DFT results

[r²SCAN+rVV10] C18H16O3 in P2_1, no. 4: electrons per atom (filled shells, C 2p) = 2.8, band centre from the valence band top (filled shells, C 2p) = -5.21 eV, electrons per atom (filled shells, H 1s) = 0.7, band centre from the valence band top (filled shells, H 1s) = -6.20 eV, electrons per atom (filled shells, O 2p) = 4.5, band centre from the valence band top (filled shells, O 2p) = -4.64 eV
[r²SCAN] Sr2BiAlS5 in Cmc2_1, no. 36: electrons per atom (filled shells, Bi 6s) = 2.0, band centre from the valence band top (filled shells, Bi 6s) = -9.69 eV, electrons per atom (filled shells, Bi 6p) = 2.2, electrons per atom (filled shells, Al 3p) = 1.7, electrons per atom (filled shells, S 3p) = 5.0, band centre from the valence band top (filled shells, S 3p) = -2.03 eV
[r²SCAN] SrMgAu5 in I-4m2, no. 119: electrons per atom (filled shells, Au 5d) = 9.8, band centre from the Fermi level (filled shells, Au 5d) = -4.47 eV
[r²SCAN] Y2Pt2In in Cmmm: electrons per atom (filled shells, Y 4d) = 2.0, band centre from the Fermi level (filled shells, Y 4d) = -2.86 eV, electrons per atom (filled shells, Pt 5d) = 9.0, band centre from the Fermi level (filled shells, Pt 5d) = -3.53 eV, electrons per atom (filled shells, In 5s) = 1.2, band centre from the Fermi level (filled shells, In 5s) = -5.81 eV